Simulation summary

With r2SCAN+rVV10, we obtain for an O atom (bonded to C and Si) of intact adsorbed SiPh(OMe)3 on monoclinic HfO2(-111) hydroxylated to 2.3 bridged and 2.3 terminal OH groups/nm² (0.76 nm⁻² coverage) an O-C bond distance of 1.41 Å, an O-Si bond distance of 1.68 Å and a vertical offset Δz from the highest non-H atom of the pre-adsorption surface of 2.5 Å.
With r2SCAN+rVV10, we obtain for an O atom (bonded to C and Si) of intact adsorbed Si(OEt)4 on clean Rh(111) surface (1.01 nm⁻² coverage) an O-C bond distance of 1.43 Å, an O-Si bond distance of 1.63 Å and a vertical offset Δz from the highest non-H atom of the pre-adsorption surface of 4.6 Å.
Calculations on an O atom (in C7H6O; bonded to C, and to Si of the surface) of reacted benzaldehyde (inserted into a surface Si-Si bond) on Si(100)-2×1 surface saturated with H–Si–Si–OH dimers, all oriented the same way within a row (0.85 nm⁻² coverage) with r2SCAN+rVV10 (remark: other products may be lower) yield an O-C bond distance of 1.42 Å, a bond length between adsorbate O and surface Si of 1.64 Å and a vertical offset Δz from the highest non-H atom of the pre-adsorption surface of -0.5 Å.
With r2SCAN, we obtain for an oxygen interstitial in 4H-SiC (4H, q = 0, Cs symmetry) an oxygen–carbon bond distance in the defect center of 1.413 Å and a total spin moment m_spin of 0 μB.